{"compound": "titanium vanadium oxide Ti2VO5", "space_group": "C2/c", "method": "r2SCAN+U, quasi-harmonic to first order", "mean linear thermal expansivity α (r2SCAN+U, T = 300 K) [×10⁻⁶ K⁻¹]": 5.4, "mean linear thermal expansion coefficient from 300 to 1000 K calculated with r2SCAN+U [×10⁻⁶ K⁻¹]": 6.7, "average Grüneisen parameter at 300 K (r2SCAN+U)": 1.01, "(∂p/∂T)_V (300 K, r2SCAN+U) [MPa/K]": 2.94}
{"compound": "trippkeite (copper(II) metaarsenite)", "method": "r2SCAN+U+rVV10, quasi-harmonic to first order", "mean linear thermal expansivity α (r2SCAN+U, T = 300 K) [×10⁻⁶ K⁻¹]": 12.4, "average Grüneisen parameter at 300 K (r2SCAN+U)": 0.69, "(∂p/∂T)_V (300 K, r2SCAN+U) [MPa/K]": 1.53, "thermal expansion coefficient along the a axis at 300 K (r2SCAN+U) [×10⁻⁶ K⁻¹]": 19.0, "lattice thermal expansion coefficient (1/b)(db/dT) at 300 K from r2SCAN with a Hubbard U correction [×10⁻⁶ K⁻¹]": 19.0, "coefficient of linear thermal expansion (CLTE) in the c direction at 300 K from r2SCAN with a Hubbard U correction [×10⁻⁶ K⁻¹]": -0.8}
{"compound": "Li3VO4 (lithium orthovanadate)", "space_group": "P-43m", "method": "r2SCAN+U, quasi-harmonic to first order", "mean linear thermal expansivity α (r2SCAN+U, T = 300 K) [×10⁻⁶ K⁻¹]": 14.2, "mean linear thermal expansion coefficient from 300 to 1000 K calculated with r2SCAN+U [×10⁻⁶ K⁻¹]": 17.8, "average Grüneisen parameter at 300 K (r2SCAN+U)": 1.04, "(∂p/∂T)_V (300 K, r2SCAN+U) [MPa/K]": 2.88}
{"compound": "SrCa3Mn8O16", "space_group": "Pm", "method": "r2SCAN+U, quasi-harmonic to first order", "mean linear thermal expansivity α (r2SCAN+U, T = 300 K) [×10⁻⁶ K⁻¹]": 11.0, "mean linear thermal expansion coefficient from 300 to 1000 K calculated with r2SCAN+U [×10⁻⁶ K⁻¹]": 12.2, "average Grüneisen parameter at 300 K (r2SCAN+U)": 1.35, "(∂p/∂T)_V (300 K, r2SCAN+U) [MPa/K]": 3.94}